Computed values

According to HSE06, substitutional Cd on the Si site (CdSi) in 4H-silicon carbide (4H polytype, charge -1, spin 1/2, on the hexagonal site of Si, about C1 symmetry, nucleus: C with 4 Si at 1.88 to 1.89 Å, 2.87 Å from the atom with the most spin) has an A_iso(¹³C) of 13.0 MHz, a b(¹³C) (where A∥ = a + 2b) of 8.49 MHz, a net spin within the atom's Voronoi cell of 0.073 electrons, a s-projected spin magnetization within the atom's PAW sphere of 0.003 electrons and a Np↑ − Np↓ in the atom's PAW sphere of 0.046 electrons.

According to DD-PBE0 on HSE06 geometries, substitutional Ti (TiC) in C (carbon) (space group Fd-3m, No. 227) (charge +1, spin 1/2, about C1 symmetry, nucleus: C with 3 C at 1.46 to 1.53 Å and 1 Ti at 1.81 Å, 1.81 Å from the atom with the most spin, the lower in isotropic coupling's size of 2 such) has an A_iso(¹³C) of 14.4 MHz, a b(¹³C) (where A∥ = a + 2b) of 18.2 MHz and a net spin within the atom's Voronoi cell of 0.139 electrons.